Ge2 La1 Pd1 Zn1 in I-4m2, -1% (110) biaxial strain | MS2 | D(E) averaged from about 0.2 eV below to about 0.2 eV above EF: 0.249 states/eV per atom
Gd1 K1 Te2 in R-3m, +1.6% uniaxial strain parallel to [0001] | PBEsol | softest optical mode frequency at q = 0 (negative if unstable): 84.89 1/cm